DFT results

[PBEsol] LaY2In9 (#123), Sn-on-In substitution (Sn(In)) (site 3 of 4), 1 out of 18: substitution energy = -0.08 eV